First-principles data

HfZrN₂ in C2/m, (010) face, 4.8 Å thick film by PBE -> E_vac − EF 3.36 eV
elemental tantalum (Ta) in Im3̄m, V_Ta (q = 0) center, periodic cell with 32 atoms by PBE -> near-Fermi-level density of states (DOS, window half-width ≈ 0.4 eV) 1.180 states/eV per atom
W₆Mo in R3̄ by EAM (force field) -> frequency of the lowest Γ-point optical mode (negative values denote imaginary frequencies) 126.7 cm-1
hafnium titanate (HfTiO₄) in P2₁, (001) face, 15.1 Å thick film by PBEsol -> E_vac − E_CBM 1.86 eV
HfNBr in Pmmn, sheet, 2 layers by rVV10 -> E_vac − E_VBM 6.17 eV
cotunnite-type calcium dihydride in Pnma, V_H (q = 0) center (11-fold site), periodic cell with 48 atoms by LDA -> calculated largest gap near EF 1.983 eV, calculated occupied-unoccupied gap 0.470 eV
Si₃Ge₅ in P4̄3m by LDA -> highest phonon frequency at q = 0 for the cell used in the calculation 409.9 cm-1, alloy formation energy referenced to the Fd3̄m phases of germanium and silicon 16.09 meV per atom
nickelous oxide (NiO) in Fm3̄m, (001) face, 8.4 Å thick film by vdW-DF-cx (remark: not the ground state; doubtful) -> spin polarization near the Fermi level -11.02 %